Calculated properties

With ωB97X-D3(BJ), we obtain for the transition state of the gas-phase protolysis GaF3 + HCl → GaClF2 + HF (singlet path) an imaginary frequency magnitude of 544 cm-1 and a sum of Hirshfeld charges on the atoms of the first reactant of -0.13 e. With ωB97X-D3(BJ), we obtain for the saddle point for the gas-phase Rh(CH2CHCH2)(CO)2 + Si2H6 → Rh(SiH3)(CO)2 + SiH3CH2CHCH2 silylation reaction (step 1 of 2 on the singlet surface) an imaginary frequency magnitude of 162 cm-1, a Rh–Si distance for the extra bond between the two reactants of 2.90 Å, a bond order (Mayer) of the additional Rh···Si bonding interaction between the reactants of 0.19 and a sum of Hirshfeld charges on the atoms of the first reactant of 0.12 e. Calculations on the transition state of the gas-phase reaction Hf(CH3)2Cp2 + Si(NH2)4 → Hf(CH3)(NH2)Cp2 + Si(CH3)(NH2)3 (singlet path; second reactant: a molecular model of an amino group; surface modeled: silicon nitride) with ωB97X-D3(BJ) (remark: another of the model's groups binds in the highest saddle, which may lie too low) yield an imaginary frequency magnitude of 194 cm-1, a Hf–N distance for the extra bond between the two reactants of 2.66 Å, a bond order (Mayer) of the additional Hf···N bonding interaction between the reactants of 0.30, a Hf–Si distance for the extra bond between the two reactants of 3.05 Å, a bond order (Mayer) of the additional Hf···Si bonding interaction between the reactants of 0.15 and a sum of Hirshfeld charges on the atoms of the first reactant of -0.17 e. Calculations on the transition state of the gas-phase protolysis MoO2Br2 + HCl → MoO2BrCl + HBr (singlet path) with ωB97X-D3(BJ) yield an imaginary frequency magnitude of 492 cm-1 and a sum of Hirshfeld charges on the atoms of the first reactant of 0.04 e. Calculations on the transition state for gas-phase oxidative addition of H2 to Ru(C6H6) to give RuH2(C6H6) (S = 1 pathway, step 2 of 2) with ωB97X-D3(BJ) yield an imaginary frequency magnitude of 300 cm-1, a sum of Hirshfeld charges on the atoms of the first reactant of 0.25 e and a net unpaired spin population on the atoms from the first reactant of 1.89. With ωB97X-D3(BJ), we obtain for the transition state of the gas-phase protolysis Co(acac)2 + HCl → Co(acac)Cl + Hacac (quartet path; Hacac: acetylacetone (enol), acac: acetylacetonate) an imaginary frequency magnitude of 268 cm-1, a sum of Hirshfeld charges on the atoms of the first reactant of 0.04 e and a net unpaired spin population on the atoms from the first reactant of 2.96. Calculations on the gas-phase insertion transition state [SiH3N(CH3)2···SiF2]‡ leading to CH3N(CH3)SiH2SiHF2 (singlet reaction channel) with ωB97X-D3(BJ) yield an imaginary frequency magnitude of 411 cm-1 and a sum of Hirshfeld charges on the atoms of the first reactant of 0.09 e. With ωB97X-D3(BJ), we obtain for the transition state for conversion of GeH4 and N2H4 into GeH3NHNH2 and H2 by homogeneous vapor-phase protonolysis (singlet reaction channel) an imaginary frequency magnitude of 1384 cm-1, a Ge–H distance for the extra bond between the two reactants of 2.12 Å, a bond order (Mayer) of the additional Ge···H bonding interaction between the reactants of 0.13 and a sum of Hirshfeld charges on the atoms of the first reactant of -0.15 e. With ωB97X-D3(BJ), we obtain for the transition state of the gas-phase silylation MoH2Cp2 + Si2H6 → MoH(SiH3)Cp2 + SiH4 (singlet reaction channel) an imaginary frequency magnitude of 369 cm-1, a H–Si distance for the extra bond between the two reactants of 1.71 Å, a bond order (Mayer) of the additional H···Si bonding interaction between the reactants of 0.24 and a sum of Hirshfeld charges on the atoms of the first reactant of 0.46 e. With ωB97X-D3(BJ), we obtain for the transition state of the gas-phase silylation Ir(acac)(cod) + SiH4 → Ir(SiH3)(cod) + Hacac (singlet path, step 1 of 2; Hacac: acetylacetone (enol), acac: acetylacetonate, cod: 1,5-cyclooctadiene) an imaginary frequency magnitude of 99 cm-1, an Ir–H distance for the extra bond between the two reactants of 2.08 Å, a bond order (Mayer) of the additional Ir···H bonding interaction between the reactants of 0.14 and a sum of Hirshfeld charges on the atoms of the first reactant of 0.02 e. With ωB97X-D3(BJ), we obtain for the transition state of the gas-phase protolysis Ni(CH2CHCH2)Cp + CH3OH → Ni(CH3O)Cp + CH3CHCH2 (triplet channel) an imaginary frequency magnitude of 1372 cm-1, a sum of Hirshfeld charges on the atoms of the first reactant of 0.04 e and a net unpaired spin population on the atoms from the first reactant of 1.89. Calculations on the transition state of the gas-phase abstraction PtCl2(CO)2 + SiCl3 → PtCl(CO)2 + SiCl4 (doublet path) with ωB97X-D3(BJ) yield an imaginary frequency magnitude of 83 cm-1, a Pt–Si distance for the extra bond between the two reactants of 2.38 Å, a bond order (Mayer) of the additional Pt···Si bonding interaction between the reactants of 0.64, a sum of Hirshfeld charges on the atoms of the first reactant of 0.13 e and a net unpaired spin population on the atoms from the first reactant of 0.88. With ωB97X-D3(BJ), we obtain for the transition state of the gas-phase reaction Al(CH3CH(CH3)O)(CH3)2 + SiH(OSiH3)3 → Al(Si(OSiH3)3)(CH3)2 + CH3CH(CH3)OH (singlet path, step 2 of 2; second reactant: a molecular model of a hydride; surface modeled: silica) (remark: another of the model's groups binds in the highest saddle, which may lie too low) an imaginary frequency magnitude of 108 cm-1, an Al–O distance for the extra bond between the two reactants of 1.95 Å, a bond order (Mayer) of the additional Al···O bonding interaction between the reactants of 0.47 and a sum of Hirshfeld charges on the atoms of the first reactant of 0.08 e. Calculations on the transition state of the gas-phase reaction Ru(chd)(CO)2 + Si(OH)(NH2)3 → RuH(OSi(NH2)3)(chd)(CO)2 (singlet path; second reactant: a molecular model of a silanol on nitride; surface modeled: silicon nitride; chd: 1,3-cyclohexadiene) with ωB97X-D3(BJ) yield an imaginary frequency magnitude of 1135 cm-1 and a sum of Hirshfeld charges on the atoms of the first reactant of 0.26 e. Calculations on the gas-phase insertion transition state [SiHCl3···SiF2]‡ leading to SiHF2SiCl3 (singlet reaction channel) with ωB97X-D3(BJ) yield an imaginary frequency magnitude of 286 cm-1 and a sum of Hirshfeld charges on the atoms of the first reactant of -0.06 e. Calculations on the transition state of the gas-phase reaction Ru(C6H6) + C6H5OH → RuH(OC6H5)(C6H6) (singlet path; second reactant: a molecular model of a phenolic hydroxyl; surface modeled: an oxidised carbon mask, or a resist) with ωB97X-D3(BJ) (remark: another of the model's groups binds in the highest saddle, which may lie too low) yield an imaginary frequency magnitude of 1408 cm-1, a length of the shorter additional bond between the reactants (Ru-C) of 2.10 Å, a Ru-C Mayer bond index for the shorter of the additional bonds between the reactant fragments of 0.44, a d(Ru–C) of the longer extra bond linking the two reactants of 2.27 Å, a Ru–C Mayer bond order (longer extra bond linking the reactants) of 0.51 and a sum of Hirshfeld charges on the atoms of the first reactant of 0.22 e. Calculations on the transition state of the gas-phase reaction Hf(CH3)2Cp2 + SiF(OSiH3)3 → Hf(CH3)Cp2F + Si(CH3)(OSiH3)3 (singlet path; second reactant: a molecular model of a fluoride; surface modeled: silica) with ωB97X-D3(BJ) yield an imaginary frequency magnitude of 203 cm-1 and a sum of Hirshfeld charges on the atoms of the first reactant of 0.14 e. Calculations on the transition state of the gas-phase reaction HCl + cyclo[OSiH2OSiH2] → HOSiH2OSiH2Cl (singlet path; second reactant: a molecular model of a siloxane ring of two Si; surface modeled: silica) with ωB97X-D3(BJ) yield an imaginary frequency magnitude of 672 cm-1 and a sum of Hirshfeld charges on the atoms of the first reactant of -0.13 e. With ωB97X-D3(BJ), we obtain for the transition state for the gas-phase ligand-exchange reaction BCl3 + AlH(CH3)2 → BHCl2 + Al(CH3)2Cl (step 2 of 2 on the singlet surface) an imaginary frequency magnitude of 71 cm-1 and a sum of Hirshfeld charges on the atoms of the first reactant of -0.13 e. With ωB97X-D3(BJ), we obtain for the transition state of the gas-phase addition MoOF4 + HI → Mo(OH)F4I (singlet path) an imaginary frequency magnitude of 1419 cm-1 and a sum of Hirshfeld charges on the atoms of the first reactant of -0.07 e. With ωB97X-D3(BJ), we obtain for the transition state of the gas-phase oxidative addition Ir(acac)(CO) + H2O → IrH(acac)(OH)(CO) (singlet path; acac: acetylacetonate) an imaginary frequency magnitude of 1151 cm-1 and a sum of Hirshfeld charges on the atoms of the first reactant of 0.07 e. With ωB97X-D3(BJ), we obtain for the transition state of the gas-phase reaction Si(CH3)3(N(CH3)2) + Si(OH)3(Si(OH)3) → Si(CH3)3(Si(OH)3) + Si(OH)3(N(CH3)2) (singlet path; second reactant: a molecular model of an oxygen vacancy, which is an Si-Si bond; surface modeled: silica) an imaginary frequency magnitude of 25 cm-1 and a sum of Hirshfeld charges on the atoms of the first reactant of 0.25 e. Calculations on the transition state for conversion of WOCl4 and HI into WOCl3I and HCl by homogeneous vapor-phase protonolysis (singlet reaction channel) with ωB97X-D3(BJ) yield an imaginary frequency magnitude of 445 cm-1 and a sum of Hirshfeld charges on the atoms of the first reactant of 0.07 e. Calculations on the transition state of the gas-phase ligand exchange Pt(MeCp)(CH3)3 + AlH3 → PtH(MeCp)(CH3)2 + AlH2(CH3) (singlet path, step 2 of 2) with ωB97X-D3(BJ) yield an imaginary frequency magnitude of 126 cm-1, a Pt–Al distance for the extra bond between the two reactants of 2.65 Å, a bond order (Mayer) of the additional Pt···Al bonding interaction between the reactants of 0.32 and a sum of Hirshfeld charges on the atoms of the first reactant of 0.14 e.